First-principles data

At the binary-encounter-Bethe (BEB) theory on G0W0 levels//ωB97X-D3(BJ) level, gaseous GaH3(NCMe) (name: (acetonitrile)trihydridogallium) (remark: not checked against measurements) shows an electron-impact ionization rate coefficient (Maxwellian electrons, kT = 2 eV) of 3.2e-16 m³/s, an electron-impact ionization rate coefficient (Maxwellian electrons, kT = 3 eV) of 2.5e-15 m³/s, an electron-impact ionization rate coefficient (Maxwellian electrons, kT = 5 eV) of 1.5e-14 m³/s and an electron-impact ionization rate coefficient (Maxwellian electrons, kT = 10 eV) of 7.6e-14 m³/s. According to binary-encounter-Bethe (BEB) theory on G0W0 levels//ωB97X-D3(BJ), gaseous Cu(O2CH) (name: (formato)copper) (remark: not checked against measurements) has an electron-impact ionization rate coefficient (Maxwellian electrons, kT = 2 eV) of 1.9e-16 m³/s, an electron-impact ionization rate coefficient (Maxwellian electrons, kT = 3 eV) of 1.5e-15 m³/s, an electron-impact ionization rate coefficient (Maxwellian electrons, kT = 5 eV) of 1e-14 m³/s and an electron-impact ionization rate coefficient (Maxwellian electrons, kT = 10 eV) of 5.4e-14 m³/s. According to binary-encounter-Bethe (BEB) theory on Hartree-Fock orbitals with an ωB97M-V threshold, gaseous CrO2 (name: chromium dioxide) (remark: not checked against measurements; its ionization threshold is unsure) has an electron-impact ionization rate coefficient (Maxwellian electrons, kT = 2 eV) of 7.9e-17 m³/s, an electron-impact ionization rate coefficient (Maxwellian electrons, kT = 3 eV) of 7.5e-16 m³/s, an electron-impact ionization rate coefficient (Maxwellian electrons, kT = 5 eV) of 5.6e-15 m³/s and an electron-impact ionization rate coefficient (Maxwellian electrons, kT = 10 eV) of 3.3e-14 m³/s. According to binary-encounter-Bethe (BEB) theory on G0W0 levels//ωB97X-D3(BJ), gaseous Se(OEt)2 (name: diethoxoselenium) (remark: not checked against measurements) has an electron-impact ionization rate coefficient (Maxwellian electrons, kT = 2 eV) of 5.4e-16 m³/s, an electron-impact ionization rate coefficient (Maxwellian electrons, kT = 3 eV) of 4e-15 m³/s, an electron-impact ionization rate coefficient (Maxwellian electrons, kT = 5 eV) of 2.5e-14 m³/s and an electron-impact ionization rate coefficient (Maxwellian electrons, kT = 10 eV) of 1.3e-13 m³/s. According to binary-encounter-Bethe (BEB) theory on G0W0 levels//ωB97X-D3(BJ), gaseous WO2H2 (name: dihydridodioxotungsten) (remark: not checked against measurements) has an electron-impact ionization rate coefficient (Maxwellian electrons, kT = 2 eV) of 8.7e-17 m³/s, an electron-impact ionization rate coefficient (Maxwellian electrons, kT = 3 eV) of 1e-15 m³/s, an electron-impact ionization rate coefficient (Maxwellian electrons, kT = 5 eV) of 8.5e-15 m³/s and an electron-impact ionization rate coefficient (Maxwellian electrons, kT = 10 eV) of 5.1e-14 m³/s. According to binary-encounter-Bethe (BEB) theory on G0W0 levels//ωB97X-D3(BJ), gaseous ReO3(OH) (name: hydroxotrioxorhenium) (remark: not checked against measurements) has an electron-impact ionization rate coefficient (Maxwellian electrons, kT = 2 eV) of 8.7e-17 m³/s, an electron-impact ionization rate coefficient (Maxwellian electrons, kT = 3 eV) of 1e-15 m³/s, an electron-impact ionization rate coefficient (Maxwellian electrons, kT = 5 eV) of 9e-15 m³/s and an electron-impact ionization rate coefficient (Maxwellian electrons, kT = 10 eV) of 5.8e-14 m³/s. According to binary-encounter-Bethe (BEB) theory on G0W0 levels//ωB97X-D3(BJ), gaseous Ru(CO)(NH3) (name: ammine(carbonyl)ruthenium) (remark: not checked against measurements) has an electron-impact ionization rate coefficient (Maxwellian electrons, kT = 2 eV) of 2.1e-15 m³/s, an electron-impact ionization rate coefficient (Maxwellian electrons, kT = 3 eV) of 9.7e-15 m³/s, an electron-impact ionization rate coefficient (Maxwellian electrons, kT = 5 eV) of 3.9e-14 m³/s and an electron-impact ionization rate coefficient (Maxwellian electrons, kT = 10 eV) of 1.4e-13 m³/s. At the binary-encounter-Bethe (BEB) theory on G0W0 levels//ωB97X-D3(BJ) level, gaseous Ge(OH) (name: hydroxogermanium) (remark: not checked against measurements) shows an electron-impact ionization rate coefficient (Maxwellian electrons, kT = 2 eV) of 6.9e-16 m³/s, an electron-impact ionization rate coefficient (Maxwellian electrons, kT = 3 eV) of 3.3e-15 m³/s, an electron-impact ionization rate coefficient (Maxwellian electrons, kT = 5 eV) of 1.4e-14 m³/s and an electron-impact ionization rate coefficient (Maxwellian electrons, kT = 10 eV) of 5.4e-14 m³/s. According to binary-encounter-Bethe (BEB) theory on Hartree-Fock orbitals with an ωB97M-V threshold, gaseous Rh(acac)(C2H4) (name: (acetylacetonato)(ethylene)rhodium) (remark: not checked against measurements) has an electron-impact ionization rate coefficient (Maxwellian electrons, kT = 2 eV) of 9.8e-16 m³/s. At the binary-encounter-Bethe (BEB) theory on G0W0 levels//ωB97X-D3(BJ) level, gaseous GeH2(OMe2) (name: (dimethyl ether)dihydridogermanium) (remark: not checked against measurements) shows an electron-impact ionization rate coefficient (Maxwellian electrons, kT = 2 eV) of 8.1e-16 m³/s, an electron-impact ionization rate coefficient (Maxwellian electrons, kT = 3 eV) of 4.8e-15 m³/s, an electron-impact ionization rate coefficient (Maxwellian electrons, kT = 5 eV) of 2.4e-14 m³/s and an electron-impact ionization rate coefficient (Maxwellian electrons, kT = 10 eV) of 1e-13 m³/s. At the binary-encounter-Bethe (BEB) theory on G0W0 levels//ωB97X-D3(BJ) level, gaseous BiF2 (name: bismuth difluoride) (remark: not checked against measurements) shows an electron-impact ionization rate coefficient (Maxwellian electrons, kT = 2 eV) of 2e-16 m³/s, an electron-impact ionization rate coefficient (Maxwellian electrons, kT = 3 eV) of 1.4e-15 m³/s, an electron-impact ionization rate coefficient (Maxwellian electrons, kT = 5 eV) of 8.4e-15 m³/s and an electron-impact ionization rate coefficient (Maxwellian electrons, kT = 10 eV) of 4.3e-14 m³/s. According to binary-encounter-Bethe (BEB) theory on G0W0 levels//ωB97X-D3(BJ), gaseous IrBr2 (name: iridium dibromide) (remark: not checked against measurements) has an electron-impact ionization rate coefficient (Maxwellian electrons, kT = 2 eV) of 4.8e-16 m³/s, an electron-impact ionization rate coefficient (Maxwellian electrons, kT = 3 eV) of 4e-15 m³/s, an electron-impact ionization rate coefficient (Maxwellian electrons, kT = 5 eV) of 2.5e-14 m³/s and an electron-impact ionization rate coefficient (Maxwellian electrons, kT = 10 eV) of 1.2e-13 m³/s.